First-principles data

We ran r2SCAN on the (100) ZrTiAg surface (space group P4/nmm) (10.4 Å film) and found that its workfunction is 3.50 eV.
When the (100) Ag7In3 surface (space group C2/m) (14.6 Å film) is calculated with BEEF-vdW, the workfunction is 4.34 eV.
We ran HSE06 on the (001) Rh2Ga5 surface (space group C2/c) (3.6 Å film) and found that its workfunction is 4.34 eV.
When the (11-20) Sn2AsTe surface (space group R-3m) (4.2 Å film) is calculated with v2-sregTM, the workfunction is 4.70 eV.
When the (001) Ta5NbMo6 surface (space group Immm) (13.5 Å film) is calculated with r2SCAN+SOC, the workfunction is 4.67 eV.
When the (010) HfNb2MoC4 surface (space group C2/m) (4.7 Å film) is calculated with PBEsol, the workfunction is 4.06 eV.
When the (100) surface of La3RhAu (space group Cmcm) (8.2 Å film) is calculated with PBEsol, the workfunction is 2.89 eV.
We ran r2SCAN on the (10-10) Y2FeCo3 surface (space group P63/mmc) (13.2 Å film) and found that its workfunction is 2.79 eV.